{"compound": "I-terminated Si(100)-(2×1), one I per dimer atom", "system": "etch step F(g) → F (on its neighbour Si), with none of the surface's bonds parted (the first reaction of F• near the Si-Si dimer bond of (*Si)2(*SiI)SiI), 1.18 nm² surface cell", "method": "r²SCAN+rVV10", "remark": "includes the strain of a crowded layer; its electronic state is in doubt; the etchant has already bound at the start; the saddle may be that of another motion", "r(Si-F) at the TS, bond formed [Å]": 2.03, "lower bound on ν‡, the imaginary frequency at the saddle point [1/cm]": 258}
{"compound": "amorphous Si3N4 with 4.3 NH2 and 4.3 NH per nm²", "system": "etch step (*N)2SiF2 + HF(g) → (*N)SiF3 + *NH (HF breaking the Si-N back bond; once the site has reacted with 1 HF), at the Si that starts bonded to F at 1.59, F at 1.60, N at 1.72 and N at 1.73 Å, whose 1.72 Å bond breaks, 1.16 nm² cell", "method": "r²SCAN+rVV10", "remark": "one patch of a glass that a learned potential made; one site of one small amorphous model; the surface is metastable, as it has a lower form", "Si-F distance at the transition state (a bond that the reaction forms) [Å]": 2.09, "N-H distance at the transition state (a bond that the reaction forms) [Å]": 1.20, "fluorine–hydrogen separation in the transition state for the bond that breaks [Å]": 1.23, "silicon–nitrogen separation in the transition state for the bond that breaks [Å]": 1.83, "ν_imag(TS) (lower bound) [1/cm]": 650}
{"compound": "α-quartz SiO2(0001) slab with 9.7 F nm⁻² on the surface", "system": "etch step (*O)2SiF2 + F(g) → (*O)SiF3 + *O• (F• breaking the Si-O back bond, from the Si side), 1.44 nm² surface cell", "method": "r²SCAN+rVV10", "r(Si-F) at the TS, bond formed [Å]": 1.90, "silicon-oxygen distance in the transition-state geometry, for the bond that breaks [Å]": 1.66, "lower bound on ν‡, the imaginary frequency at the saddle point [1/cm]": 232}